ωB97X-D3(BJ) predicts that gaseous SnMe3(O2CH)⁺ (doublet, cation of: (formato)trimethyltin) has a shortest central atom–ligand distance d(Sn–C) of 2.092 angstrom, a longest Sn–C distance from the central atom to a ligand of 2.582 angstrom, a shortest central atom–ligand distance d(Sn–O) of 2.123 angstrom, a longest Sn–O distance from the central atom to a ligand of 2.177 angstrom, a smallest angle subtended at tin by two bonded carbon atoms of 92 ° and a maximum bond angle θ(C-Sn-C) of 138 °. ωB97X-D3(BJ) gives gaseous SnMe(CF3) (name: methyl(trifluoromethyl)tin) a shortest central atom–ligand distance d(Sn–C) of 2.161 angstrom, a longest Sn–C distance from the central atom to a ligand of 2.257 angstrom and a C–Sn–C angle of 90 °.